At the r2SCAN level, Y2MgPd4Ga3 (P-4m2) shows a nearest-neighbour bond length d(Pd–Ga) of 2.48 Å, a nearest-neighbour bond length d(Mg–Pd) of 2.64 Å and a nearest-neighbour bond length d(Y–Pd) of 3.10 Å.
At the r2SCAN+rVV10 level, C5H6NO7V3 (P21) shows a nearest-neighbour bond length d(N–H) of 1.04 Å, a nearest-neighbour bond length d(H–C) of 1.08 Å, a nearest-neighbour bond length d(V–O) of 1.60 Å and a nearest-neighbour bond length d(H–O) of 1.69 Å.
According to r2SCAN+U, HfO₆Sc₂V (R3) has a nearest-neighbour bond length d(Hf–O) of 2.04 Å, a nearest-neighbour bond length d(Sc–O) of 2.04 Å and a nearest-neighbour bond length d(V–O) of 2.16 Å.
According to r2SCAN, Ca₂Cu₉Y (P6₃/mmc) has a shortest Cu–Cu distance of 2.49 Å, a nearest-neighbour bond length d(Y–Cu) of 2.94 Å and a nearest-neighbour bond length d(Ca–Cu) of 2.97 Å.
At the r2SCAN level, Ag₂BaF₆Mg (P2₁/c) shows a nearest-neighbour bond length d(Mg–F) of 1.95 Å, a nearest-neighbour bond length d(Ag–F) of 2.35 Å and a nearest-neighbour bond length d(Ba–F) of 2.52 Å.
According to r2SCAN, NbRuTa₄ (Cmmm) has a nearest-neighbour bond length d(Ta–Nb) of 2.77 Å and a nearest-neighbour bond length d(Ta–Ru) of 2.77 Å.
According to r2SCAN, CuErS₃Sr (Cmcm) has a nearest-neighbour bond length d(Cu–S) of 2.31 Å, a nearest-neighbour bond length d(Er–S) of 2.71 Å and a nearest-neighbour bond length d(Sr–S) of 2.98 Å.
According to r2SCAN, Ba₂K₃O₆Ru (C2/m) has a nearest-neighbour bond length d(Ru–O) of 2.01 Å, a nearest-neighbour bond length d(K–O) of 2.62 Å and a nearest-neighbour bond length d(Ba–O) of 2.63 Å.